Simulation summary

Compound & Space group & Case & Theory & Remark & net spin moment [μ_B/atom] & experiment \\
\hline
LuMnRh$_2$ & #47 & - & r²SCAN & - & 0.0 & - \\
ErP (erbium monophosphide) & #225 & ε$_{biax}$ = +1.2% in the (110) plane & WC & not the ground state; doubtful: the run may have ended in a false, metastable or unconverged electronic or spin state & 1.4 & - \\
Cs2CrBr6 & Fm-3m & - & r²SCAN+SOC & - & 0.3 & - \\
L12 Ni$_3$Fe & - & - & LDA & - & 1.1 & saturation moment per atom 1.22 μB (single crystal, 300 K, atomically ordered, volume magnetization) \\
Ba$_2$LaIrO$_6$ & #12 & ε$_{biax}$ = -0.5% in the (001) plane & HSE & - & 0.2 & - \\
Rh$_2$Co$_3$ & #69 & 2.5 GPa & r²SCAN & - & 1.4 & - \\
TiFe$_6$Ge$_4$Si$_2$ & #191 & +3% axial strain in the [1$\bar{1}$00] direction & HSE & - & 0.0 & - \\
CuIn$_2$S$_4$ & #186 & - & vdW-DF & - & 0.0 & - \\
KV2Br6 & P-31m & spins alternating (0001) planes & SOGGA & - & 0.0 & - \\
CoRhNiAg & #35 & - & HSE & - & 0.9 & - \\
RuTiTaO$_6$ & #102 & ε$_{biax}$ = -0.5% in the (001) plane & GGA-PBEsol & - & 0.1 & - \\
CaMn$_2$As$_2$ & #129 & - & PBEsol+SOC & not the ground state & 1.4 & - \\
SnVMoS6 & P3m1 & at 3 GPa & WC & - & 0.1 & - \\
monoclinic W$_{2}$MoHfO$_{10}$ & Cm, #8 & - & r²SCAN & - & 0.1 & - \\
WNi$_7$ & #225 & - & HSE & doubtful: the run may have ended in a false, metastable or unconverged electronic or spin state & 0.3 & - \\
Rb$_2$NaFeBr$_6$ & #71 & magnetic configuration: parallel & LDA+U & - & 0.5 & - \\
MnSn$_2$ (manganese distannide) & #123 & - & PBEsol+SOC & not the ground state & 1.0 & - \\
Sr$_2$RuFeO$_6$ & #12 & +1% axial strain in the [100] direction & HSE & - & 0.8 & - \\
FeRhPt & #107 & under +3.6% shear between [001] and [100] & r²SCAN+SOC & not the ground state & 1.4 & - \\
MoCo$_4$Pt & #216 & ε$_{biax}$ = +2% in the (001) plane & LDA & - & 0.4 & - \\
Ni9AlSn2 & I4/mmm & I4/mmm order with 56% unlike pairs & r²SCAN & - & 0.1 & - \\
FeMn$_2$Si$_2$ & #71 & in the unit cell of FeTi$_2$Si$_2$ & HSE & - & 1.8 & - \\
Ni$_3$In & #194 & 12 GPa & HSE & - & 0.4 & - \\
MnCr$_2$SnO$_6$ & #146 & - & HSE & - & 0.1 & - \\
Ba$_2$UNiO$_6$ & #225 & - & GGA-PBEsol & - & 0.2 & - \\
Sc$_3$CoMn$_2$ & #123 & - & TM & - & 0.7 & - \\
Mn$_3$WO$_6$ & #148 & -1.5% axial strain in the [11$\bar{2}$0] direction & GGA-PBEsol & not the ground state & 1.5 & - \\
IrCo$_5$ & #189 & - & vdW-DF-C09 & - & 1.3 & - \\
V$_2$TiMoS$_8$ & #25 & - & PBEsol+SOC & - & 0.1 & - \\
FeCu$_3$C$_6$N$_6$ & #162 & in the unit cell of FeAg$_3$C$_6$N$_6$ & HSE & - & 0.1 & - \\
Pt$_4$NiCd & #123 & - & LDA & doubtful & 0.2 & - \\
NiVO$_4$ & #13 & in the unit cell of FeVO$_4$ & BLYP & - & 0.2 & - \\